* monoclinic LiHg<sub>2</sub>TaF<sub>8</sub> (C2/c): DFT-HSE06 (remark: without LO-TO splitting) ω<sub>max</sub>(Γ) 696 cm^-1
* tetragonal ThSe<sub>2</sub> (P4/n): DFT-r2SCAN (remark: without LO-TO splitting) ω<sub>max</sub>(Γ) 203 cm^-1
* cubic ordered Ba<sub>0.75</sub>Ca<sub>0.25</sub>F<sub>2</sub> (Pm-3m): DFT-r2SCAN (remark: without LO-TO splitting) ω<sub>max</sub>(Γ) 343 cm^-1
* LiAuTe (Cmcm): DFT-HSE06 (remark: without LO-TO splitting) ω<sub>max</sub>(Γ) 313 cm^-1
* rhombohedral MgAl<sub>2</sub>Se<sub>4</sub> (R-3m): r2SCAN+rVV10 (remark: without LO-TO splitting) ω<sub>max</sub>(Γ) 480 cm^-1
* WOBr3 (P42/mnm): DFT-r2SCAN (remark: without LO-TO splitting) ω<sub>max</sub>(Γ) 447 cm^-1
* tetragonal AgInGeS₄ (I4̄, tetragonal): DFT-r2SCAN (remark: without LO-TO splitting) ω<sub>max</sub>(Γ) 379 cm^-1
* orthorhombic SrMgF<sub>4</sub> (Cmcm): DFT-r2SCAN (remark: without LO-TO splitting) ω<sub>max</sub>(Γ) 611 cm^-1